First-principles data

## gamma′-TiNi$_{3}$
r2SCAN results
lowest Γ-point phonon frequency excluding acoustic modes (imaginary reported as negative): 204.5 cm⁻¹

## Ca$_{2}$InIO$_{6}$ (space group R3)
HSE06 results
lowest Γ-point phonon frequency excluding acoustic modes (imaginary reported as negative): 87.99 cm⁻¹

## InGa$_{3}$P$_{3}$Bi (space group R3m)
PBEsol results
lowest Γ-point phonon frequency excluding acoustic modes (imaginary reported as negative): 30.73 cm⁻¹

## MgHg4Se2Te3 (space group I-4m2)
PET-MAD-S 1.6 (machine-learned potential) results
lowest Γ-point phonon frequency excluding acoustic modes (imaginary reported as negative): 17.66 cm⁻¹

## ZrNbGeS$_{6}$ (space group P3m1)
r2SCAN+rVV10 results
lowest Γ-point phonon frequency excluding acoustic modes (imaginary reported as negative): 27.45 cm⁻¹

## PbGeAs$_{2}$ (space group I$\bar{4}$2d)
r2SCAN results
lowest Γ-point phonon frequency excluding acoustic modes (imaginary reported as negative): 38.10 cm⁻¹

## layered perovskite NaLaTiO$_{4}$
r2SCAN results
lowest Γ-point phonon frequency excluding acoustic modes (imaginary reported as negative): 68.01 cm⁻¹
mean electronic dielectric constant ε$_{∞}$: 4.215
long-wavelength index of refraction (isotropic average): 2.053
birefringence n$_{∥}$ − n$_{⊥}$ relative to the optic axis: -0.103

## Al$_{4}$NP$_{3}$ (space group Amm2), at 4 gigapascals
PBEsol results
lowest Γ-point phonon frequency excluding acoustic modes (imaginary reported as negative): 78.94 cm⁻¹

## MnSnTaS$_{6}$ (manganese tin tantalum sulfide) (space group P3m1)
rVV10 results
lowest Γ-point phonon frequency excluding acoustic modes (imaginary reported as negative): 22.63 cm⁻¹

## Hf$_{3}$PtSe$_{8}$ (hafnium platinum selenide) (space group P$\bar{3}$m1), ε$_{biax}$ = -0.8% in the (0001) plane
HSE06+D3(BJ) results
lowest Γ-point phonon frequency excluding acoustic modes (imaginary reported as negative): 20.36 cm⁻¹

## SnB$_{2}$TiO$_{6}$ (space group R$\bar{3}$)
MACE-MPA-0 (machine-learned potential) results
lowest Γ-point phonon frequency excluding acoustic modes (imaginary reported as negative): -59.78 cm⁻¹

## RaSrSeTe (space group R3m), fixed BaSrSeTe cell
PBEsol results
lowest Γ-point phonon frequency excluding acoustic modes (imaginary reported as negative): 74.45 cm⁻¹

## ordered In$_{0.4}$Al$_{0.6}$As (space group I$\bar{4}$m2), at 2 gigapascals
r2SCAN results
lowest Γ-point phonon frequency excluding acoustic modes (imaginary reported as negative): 49.63 cm⁻¹

## Y$_{6}$PO$_{12}$ (space group R$\bar{3}$)
SevenNet-l3i5 (machine-learned potential) results
lowest Γ-point phonon frequency excluding acoustic modes (imaginary reported as negative): 100.2 cm⁻¹

## Ga$_{4}$C$_{3}$ (gallium carbide) (space group R$\bar{3}$m), ε$_{biax}$ = -0.8% in the (0001) plane
r2SCAN results
lowest Γ-point phonon frequency excluding acoustic modes (imaginary reported as negative): 101.1 cm⁻¹

## ordered Cs$_{0.5}$K$_{0.5}$HI$_{2}$ (space group I422), at 1.5 gigapascals
LDA results
lowest Γ-point phonon frequency excluding acoustic modes (imaginary reported as negative): 10.52 cm⁻¹

## B2NP (space group Pmn21)
r2SCAN results
lowest Γ-point phonon frequency excluding acoustic modes (imaginary reported as negative): 234.5 cm⁻¹
isotropic average of the lattice thermal conductivity tensor at 300 K: 48.24 W/(m K)
orientation-averaged phonon thermal conductivity at 300 K for isotopically pure material: 50.57 W/(m K)

## ordered Hf$_{0.5}$Ti$_{0.5}$Zn (space group P4mm)
r2SCAN results
lowest Γ-point phonon frequency excluding acoustic modes (imaginary reported as negative): 107.8 cm⁻¹

## CsCu3S2 (space group C2/m), on the lattice of TlCu3S2
HSE06 results
lowest Γ-point phonon frequency excluding acoustic modes (imaginary reported as negative): 26.06 cm⁻¹

## ordered Sn$_{0.2}$Ge$_{0.8}$S$_{0.2}$Se$_{0.8}$ (space group R3m), uniaxial [0001] strain of -2%
SevenNet-l3i5 (machine-learned potential) results
lowest Γ-point phonon frequency excluding acoustic modes (imaginary reported as negative): 33.40 cm⁻¹

## intermetallic Ti$_{3}$Pt$_{4}$ (space group I4/mmm), uniaxial [100] strain of +1.6%
PET-MAD-S 1.6 (machine-learned potential) results
lowest Γ-point phonon frequency excluding acoustic modes (imaginary reported as negative): 56.60 cm⁻¹

## YTiN (yttrium titanium nitride) (space group P4/nmm)
HSE06 results
lowest Γ-point phonon frequency excluding acoustic modes (imaginary reported as negative): 154.8 cm⁻¹

## YRu2GeSi (space group I4mm), +2% biaxial strain in the (001) plane
r2SCAN results
lowest Γ-point phonon frequency excluding acoustic modes (imaginary reported as negative): 122.1 cm⁻¹

## RbCdYF$_{6}$ (rubidium cadmium yttrium fluoride) (space group P312), fixed RbCdBiF$_{6}$ cell
r2SCAN results
lowest Γ-point phonon frequency excluding acoustic modes (imaginary reported as negative): 64.81 cm⁻¹
mean electronic dielectric constant ε$_{∞}$: 1.951
long-wavelength index of refraction (isotropic average): 1.397
birefringence n$_{∥}$ − n$_{⊥}$ relative to the optic axis: -0.065

## Ni3Si (space group Pm-3m), +4.5% shear strain between [110] and [001]
BEEF-vdW results
lowest Γ-point phonon frequency excluding acoustic modes (imaginary reported as negative): 179.1 cm⁻¹

## intermetallic VNbMo$_{4}$ (space group P$\bar{3}$m1)
HSE06 results
lowest Γ-point phonon frequency excluding acoustic modes (imaginary reported as negative): 195.9 cm⁻¹

## silver gallium selenide (space group P$\bar{4}$m2)
PBEsol results
lowest Γ-point phonon frequency excluding acoustic modes (imaginary reported as negative): 38.57 cm⁻¹

## Sr$_{2}$CoO$_{3}$ (strontium cobalt oxide) (space group Immm), fixed Ca$_{2}$CoO$_{3}$ cell
r2SCAN results
lowest Γ-point phonon frequency excluding acoustic modes (imaginary reported as negative): -169.8 cm⁻¹

## intermetallic Ti$_{3}$Ir$_{2}$CoAl$_{3}$ (space group P$\bar{6}$2m)
HSE06 results
lowest Γ-point phonon frequency excluding acoustic modes (imaginary reported as negative): 101.8 cm⁻¹

## intermetallic NiCu$_{2}$Al (space group P4/mmm)
PBEsol results
lowest Γ-point phonon frequency excluding acoustic modes (imaginary reported as negative): 177.0 cm⁻¹
phonon-limited in-plane resistivity ρ$_{ab}$ at 300 K: 6.098 μΩ cm
phonon resistivity ρ$_{ph}$ parallel to c at T = 300 K: 8.964 μΩ cm
total EPC strength λ: 0.222
electron mean free path at 300 K: 12.91 nm

## ordered Hf$_{0.2}$Zr$_{0.8}$S$_{0.6}$Se$_{1.4}$ (space group P3m1), uniaxial [11$\bar{2}$0] strain of +1%
r2SCAN+D3(BJ) results
lowest Γ-point phonon frequency excluding acoustic modes (imaginary reported as negative): 13.26 cm⁻¹

## B$_{5}$P$_{2}$AsBi$_{2}$ (space group C2)
PBEsol results
lowest Γ-point phonon frequency excluding acoustic modes (imaginary reported as negative): 117.0 cm⁻¹
mean electronic dielectric constant ε$_{∞}$: 12.77
long-wavelength index of refraction (isotropic average): 3.573